Calculations on In2CdSe3S (space group #166) with r2SCAN+rVV10 yield a ρ of 5.70 g/cm³, a decomposition energy (negative if stable) of 8 meV/atom and a cohesive energy of 3.28 eV/atom.

Calculations on the (310) surface of Y4Rh3 (space group I-43d) with DFT-r2SCAN yield a γ_surf of 1.23 J/m2.

With DFT-r2SCAN, we obtain for MgCaRb2H6 (space group #123) a total magnetic moment per atom of 0.00 μB per atom.

With r2SCAN+U, we obtain for Mn5O8 (space group #31) a compression modulus of 155 GPa.

With DFT-r2SCAN, we obtain for Sc9Sb3N8 (space group #156) a particle elongation (Gibbs–Wulff construction) of 1 and a relative area of the most exposed facet family in the Wulff construction of 95 %.

Calculations on Sn(SeO4)2 (space group P-3) with r2SCAN+rVV10 yield a formation energy from the elements of -0.93 eV/atom.

With r2SCAN+rVV10, we obtain for the (01-11) surface of hexagonal La2O2S (space group P-3m1) a VBM depth below vacuum (semi-local functional) of 5.33 eV and an E_vac − E_CBM (semilocal DFT) of 1.99 eV.

Calculations on Ti7Tl2Ga2B8 (space group Pmn21) with DFT-r2SCAN yield a ρ of 6.86 g/cm³, a decomposition energy (negative if stable) of 74 meV/atom, a cohesive energy of 5.62 eV/atom and a D(EF) of 0.30 per eV per atom.